First-principles data

With r2SCAN, we obtain for orthorhombic Al3 Ni3 Ru1 Ti1 (Amm2, No. 38) (uniaxial strain ∥ [100]: -1.6%) a longest Ti–neighbour distance in the first coordination sphere of 2.963 Å and an average transverse strain of 0.470 %. With r2SCAN, we obtain for orthorhombic Al5 Nb1 Ti6 (Cmmm, No. 65) a longest Ti–neighbour distance in the first coordination sphere of 3.328 Å. With PBEsol, we obtain for orthorhombic Cr1 Hf1 N4 Ti2 (Cmmm, No. 65) (uniaxial strain ∥ [010]: -1%) a longest Ti–neighbour distance in the first coordination sphere of 2.128 Å and an average transverse strain of 0.171 %. Calculations on orthorhombic Ni5 Ti1 (Cmmm, No. 65) with r2SCAN yield a longest Ti–neighbour distance in the first coordination sphere of 2.532 Å. With r2SCAN+D3(BJ), we obtain for monoclinic Pt2 Se10 Sn2 Ti1 (C2/m, No. 12) (under 1.5 GPa pressure) a longest Ti–neighbour distance in the first coordination sphere of 2.582 Å and a volume change of -4.557 %. With r2SCAN, we obtain for orthorhombic Al3 Cu3 Nb1 Ni3 Ti2 (Imm2, No. 44) (under 10 GPa pressure) a longest Ti–neighbour distance in the first coordination sphere of 2.521 Å and a volume change of -5.085 %. With r2SCAN, we obtain for orthorhombic Al1 Cu2 Rh2 Ti3 (Pmm2, No. 25) (biaxially strained by +2.4% in the (001) plane) a longest Ti–neighbour distance in the first coordination sphere of 3.171 Å and an out-of-plane strain ε⊥ for the (001) orientation of -3.495 %. Calculations on TaCo6Ti5 (Cmmm) (at 10 GPa) with PBEsol yield a longest Ti–neighbour distance in the first coordination sphere of 2.556 Å and a volume change of -4.757 %. With r2SCAN, we obtain for monoclinic Ge1 Si1 Ti1 (P2/c, No. 13) (biaxially strained by -1.5% in the (010) plane) a longest Ti–neighbour distance in the first coordination sphere of 3.240 Å and an out-of-plane strain ε⊥ for the (010) orientation of 0.477 %. With r2SCAN, we obtain for orthorhombic Co4 Ge4 Nb1 Ti2 (Immm, No. 71) (biaxially strained by +1.5% in the (010) plane) a longest Ti–neighbour distance in the first coordination sphere of 2.785 Å and an out-of-plane strain ε⊥ for the (010) orientation of -1.200 %. With r2SCAN, we obtain for triclinic Ca4 N4 Ti1 (P-1, No. 2) a longest Ti–neighbour distance in the first coordination sphere of 1.969 Å. With r2SCAN, we obtain for orthorhombic Ti2 W5 (Fmmm, No. 69) (biaxially strained by -2.25% in the (001) plane) a longest Ti–neighbour distance in the first coordination sphere of 2.775 Å and an out-of-plane strain ε⊥ for the (001) orientation of 1.968 %. Calculations on C2H12F6N6Ti (C2/m) (-1.2% biaxial strain in the (001) plane) with HSE06+D3 yield a longest Ti–neighbour distance in the first coordination sphere of 1.869 Å and an out-of-plane strain ε⊥ for the (001) orientation of 1.801 %. With r2SCAN, we obtain for monoclinic O8 Sn1 Ti3 (P2, No. 3) (uniaxial strain ∥ [100]: -0.75%) a longest Ti–neighbour distance in the first coordination sphere of 2.147 Å and an average transverse strain of 0.267 %. Calculations on Al2TiO5 (Pnnm) (at 20 GPa) with r2SCAN yield a longest Ti–neighbour distance in the first coordination sphere of 1.785 Å and a volume change of -10.20 %. Calculations on orthorhombic Ca1 O4 Ti2 (Cmcm, No. 63) (biaxially strained by +0.5% in the (001) plane) with r2SCAN yield a longest Ti–neighbour distance in the first coordination sphere of 2.129 Å and an out-of-plane strain ε⊥ for the (001) orientation of -0.403 %. Calculations on orthorhombic Ni3 Ti1 (Pmmn, No. 59) (under 10 GPa pressure) with r2SCAN yield a longest Ti–neighbour distance in the first coordination sphere of 2.546 Å and a volume change of -4.284 %. With r2SCAN, we obtain for orthorhombic Mo1 Si4 Ti3 (Pmmm, No. 47) (biaxially strained by +3% in the (001) plane) a longest Ti–neighbour distance in the first coordination sphere of 2.903 Å and an out-of-plane strain ε⊥ for the (001) orientation of -2.666 %. Calculations on monoclinic Mn2 S6 Ti1 (C2/m, No. 12) (under 1 GPa pressure) with rev-vdW-DF2 yield a longest Ti–neighbour distance in the first coordination sphere of 2.404 Å and a volume change of -2.793 %. Calculations on Ti5Cr (Cmmm) with r2SCAN yield a longest Ti–neighbour distance in the first coordination sphere of 3.388 Å. Calculations on orthorhombic Co5 Cu1 Ti6 (Cmmm, No. 65) (biaxially strained by -2% in the (100) plane) with PBEsol yield a longest Ti–neighbour distance in the first coordination sphere of 2.588 Å and an out-of-plane strain ε⊥ for the (100) orientation of 2.297 %. With r2SCAN, we obtain for orthorhombic Al1 Ti5 (Cmmm, No. 65) (biaxially strained by -0.8% in the (001) plane) a longest Ti–neighbour distance in the first coordination sphere of 2.899 Å and an out-of-plane strain ε⊥ for the (001) orientation of 0.929 %. With r2SCAN, we obtain for TiNb4 (C2/m) (-0.8% uniaxial strain along [100]) a longest Ti–neighbour distance in the first coordination sphere of 3.268 Å and an average transverse strain of 0.283 %. With r2SCAN, we obtain for ZrTi2C3 (Immm) a longest Ti–neighbour distance in the first coordination sphere of 2.245 Å.